DFT results

slab model of the tetragonal HfO2 (101) surface (P42/nmc, free-standing, 5 cation layers), indexed using lattice constants 3.6 × 3.6 × 5.2 Å, O-to-N exchange, 1 × (3 O out, 2 N in) per face per lateral cell of 45 Å²
functional: r2SCAN on r2SCAN+rVV10 geometries
remark: not checked against measurements
relative energy of the parent bulk polymorph, referenced to bulk monoclinic P21/c: 147.5 meV per cation

a free-standing (001) film of 6 cation layers cut from tetragonal (P42/nmc) ZrO2, indexed on a 3.6 × 3.6 × 5.2 Å cell, with 1 × (O replaced by 2 Cl) on each face per 26 Å² cell
functional: r2SCAN on r2SCAN+rVV10 geometries
remark: not checked against measurements
relative energy of the parent bulk polymorph, referenced to bulk monoclinic P21/c: 79.8 meV per cation